orthorhombic FeZr6Cl14 (Cmce), at 300 K / r2SCAN+rVV10 / lattice thermal conductivity: 1.5 W/m-K / k_L (no isotope scattering): 1.5 W/m-K / lattice thermal conductivity at a crystallite size of 100 nm: 1.0 W/m-K / phonon thermal diffusivity: 1.0 mm²/s / isochoric heat capacity per unit volume: 1.49 MJ/(m³ K) / heat-capacity-weighted phonon–phonon linewidth in per cent of frequency: 1.8
monoclinic Sn2SeS3 (Cm) / r2SCAN and r2SCAN+rVV10 (remark: signs depend on the cell's orientation) / electro-optical coefficient r62: 0.10 pm/V / electro-optical coefficient r21: -0.09 pm/V / electro-optical coefficient r51: -0.07 pm/V / electro-optical coefficient r33: -0.05 pm/V
FeB-type titanium monosilicide, conduction electrons / HSE06 with spin–orbit coupling / Seebeck coefficient at 600 K and a carrier concentration of 1e+18 cm⁻³: -18 uV/K / Seebeck coefficient at 600 K and a carrier concentration of 1e+19 cm⁻³: -18 uV/K / Seebeck coefficient at 600 K and a carrier concentration of 1e+20 cm⁻³: -20 uV/K / Seebeck coefficient at 600 K and a carrier concentration of 1e+21 cm⁻³: -34 uV/K
triclinic Ca3MgFe2(CO3)6 (P-1) / r2SCAN+U / avg. on-site spring constant k of Ca: 125 N/m / avg. on-site spring constant k of Mg: 158 N/m / avg. on-site spring constant k of Fe: 157 N/m / avg. on-site spring constant k of C: 900 N/m / avg. on-site spring constant k of O: 397 N/m